Calculated properties

Ir4As4Te3Se (space group R3) by GGA-PBEsol -> energy of formation -0.46 eV per atom